adsorbed Al(C2H5)3 on the aluminum-terminated (100) surface of RuAl already bearing 4.7 C2H5 per square nanometer, 1.07 nm² cell
functional: rev-vdW-DF2
maximum Al–C bond distance in the adsorbate: 1.99 Å
C–C bond distance in the adsorbate: 1.54 Å